DFT results

Within r²SCAN, Ca2GeIr4P3 (No. 115) is found to have a ρλ figure of merit along the worst transport axis of 87.1 ×10⁻¹⁶ Ω m².
Ca2InN (No. 63) was studied in r²SCAN, where its ρλ figure of merit along the worst transport axis equals 488 ×10⁻¹⁶ Ω m².
Within r²SCAN, Al6LaMn6 (No. 44) is found to have a ρλ figure of merit along the worst transport axis of 41.9 ×10⁻¹⁶ Ω m².
Ca2P3Rh3 (No. 59) was studied in r²SCAN, where its ρλ figure of merit along the worst transport axis equals 29.2 ×10⁻¹⁶ Ω m².
HoRhGe2 (Immm) was studied in r²SCAN, where its ρλ figure of merit along the worst transport axis equals 68.5 ×10⁻¹⁶ Ω m².
Within r²SCAN, TiAl3-type Pd3In (I4/mmm) is found to have a ρλ figure of merit along the worst transport axis of 13.0 ×10⁻¹⁶ Ω m².
YCu2Sn2 (C2/m) was studied in r²SCAN, where its ρλ figure of merit along the worst transport axis equals 26.8 ×10⁻¹⁶ Ω m².
Au2PdY3 (No. 123) was studied in r²SCAN, where its ρλ figure of merit along the worst transport axis equals 13.2 ×10⁻¹⁶ Ω m².